Calculated properties

crystal  symmetry  case  functional  remark  result
beta′-MoO₃  -  at 3 GPa  r²SCAN  doubtful  hole mass (harmonic mean over directions) 5.371 m_e
hexagonal ordered NaSe₀.₅S₀.₅  P6₃mc, #186  +0.8% biaxial strain parallel to (101̄0)  GLLB-SC  -  hole mass (harmonic mean over directions) 1.086 m_e
Al5Ga3N8  C222  -  r²SCAN  doubtful  hole mass (harmonic mean over directions) 0.594 m_e
SrSnSe2  Cm  -  GLLB-SC  -  hole mass (harmonic mean over directions) 0.161 m_e
C20H14MnS10  P-1  -  HSE  doubtful: the gap is so narrow that the bands may be inverted  hole mass (harmonic mean over directions) 1.036 m_e
NaSrHgBi  F-43m  -4.5% biaxial strain in the (001) plane  mTASK  doubtful  hole mass (harmonic mean over directions) 0.220 m_e
rhombohedral Ca₂SrUO₆  R3̄, #148  -  TASK  doubtful  hole mass (harmonic mean over directions) 2.354 m_e
hexagonal Kr  P6₃/mmc, #194  at 1 GPa  r2SCAN+D3(BJ)  -  hole mass (harmonic mean over directions) 1.694 m_e
cubic KVCl₆  F4̄3m, #216  -  GGA-PBEsol  doubtful  hole mass (harmonic mean over directions) 1.502 m_e
tetragonal NaHTe  P4/nmm, #129  -  BEEF-vdW  doubtful: it relaxed to a cell whose proportions differ from the given one's by over 8%  hole mass (harmonic mean over directions) 1.075 m_e; shear modulus (Hill average) 3.13 GPa; Young's modulus (Hill average) 7.89 GPa; elastic constant C11 20.14 GPa; elastic constant C12 4.28 GPa
tetragonal Mg₂AuInS₄  I4̄2m, #121  -  LDA  doubtful  hole mass (harmonic mean over directions) 0.434 m_e
LiTaRuSi  F-43m  -  r²SCAN  -  hole mass (harmonic mean over directions) 0.603 m_e; shear modulus (Hill average) 98.76 GPa; Young's modulus (Hill average) 254.2 GPa; elastic constant C11 278.5 GPa; elastic constant C12 159.4 GPa
tetragonal BaTiO₃  I4/m, #87  -  r²SCAN  -  hole mass (harmonic mean over directions) 2.245 m_e
rhombohedral GdAlH₆  R3̄m, #166  -  TASK  doubtful  hole mass (harmonic mean over directions) 0.618 m_e
monoclinic Cu₂CdSiS₂Se₂  C2, #5  -  PBEsol+D3  -  hole mass (harmonic mean over directions) 0.343 m_e
monoclinic NiPS₃  C2/m, #12  uniaxial strain ε = +3% along [100]  rev-vdW-DF2  doubtful: the gap is so narrow that the bands may be inverted  hole mass (harmonic mean over directions) 0.748 m_e